We ran r2SCAN with spin–orbit coupling on free carriers (electrons) in 57R-carborundum and found that its Seebeck coefficient α for a doping density of 1e+18/cm³ at 300 K is -450 μV/K, its Seebeck coefficient α for a doping density of 1e+19/cm³ at 300 K is -252 μV/K, its Seebeck coefficient α for a doping density of 1e+20/cm³ at 300 K is -77 μV/K and its Seebeck coefficient α for a doping density of 1e+21/cm³ at 300 K is -41 μV/K.

We ran r2SCAN with spin–orbit coupling on CoCrB2O6 in R-3 and found that its MAE per unit volume is 0.44 MJ/m³ and its magnetic anisotropy energy (MAE) is 0.23 meV per magnetic atom.